Simulation summary

DFT (r2SCAN) predicts that the nickel boride Ni5B2 (space group #15) has a γ (most stable face and termination, B-rich limit) of 2.44 J m-2 and a Φ (lowest-energy face, lowest-energy termination, B-rich limit) of 4.85 eV.